| Crystal | Space group | System | Functional | Remark | Result |
|---|---|---|---|---|---|
| Zr6AlGaSe2 | Amm2, No. 38 | - | optPBE-vdW | - | DOS within ~0.4 eV of EF 0.634 states/eV per atom; mixing enthalpy with respect to Cmcm Zr3AlSe and Cmcm Zr3GaSe 0.625 meV per atom |
| La2NiGeO6 | C2/m, No. 12 | neutral missing lanthanum atom, 30-atom supercell | PBEsol+DMFT | not the ground state | maximum dynamically screened moment of a d shell in the paramagnetic state 0.985 μB; max. d-shell μ_inst 1.393 μB |
| HfTi4NbN6 | P4mm, No. 99 | zirconium at the hafnium position, 1/4 substitution | N12 | - | DOS within ~0.4 eV of EF 0.439 states/eV per atom |
| Ta4Cr7Mo | P2/m | far pair | MS2 | doubtful: it includes the strain energy of another functional's geometry | pair binding energy (negative = bound) -0.002 eV |
| FrTl2Cl3(100) slab | I4/mmm, No. 139 | 4.7-Å-thick slab | N12-SX | - | ionization energy 5.98 eV |
| cadmium diarsenide(110) slab | Pna21, No. 33 | 9.9-Å-thick slab | LDA | - | ionization energy 4.79 eV |
| Sn2HgS3(001) slab | I4/mmm, No. 139 | 17.7-Å-thick slab | r2SCAN+SOC | - | DOS within ~0.2 eV of EF 0.112 states/eV per atom |
| Ni2SnSb | P-6m2, No. 187 | - | r²SCAN | - | DOS within ~0.2 eV of EF 0.477 states/eV per atom; mean Fermi speed 6.772 10⁵ m/s |